DFT results

a-InGaZnO₄ (low density, 5.53 g/cc), Ga atom (bonded to 4 O; 2.33 Å from the defect) at interstitial H (charge -1; as a hydroxyl; nearest metals Ga at 2.3 Å, Ga at 2.4 Å, Ga at 3.0 Å, Ga at 3.0 Å and Ga at 3.1 Å)
functional: r2SCAN meta-GGA
remark: such values missed their lab check; a learned potential made the glass; metals trap two of the electrons, and in HSE06 such forms are almost never as stable as charge +1; includes a lasting rearrangement of the glass
nuclear quadrupole coupling constant C_Q of ⁷¹Ga: 21.6 MHz
asymmetry parameter η of the electric field gradient tensor: 0.51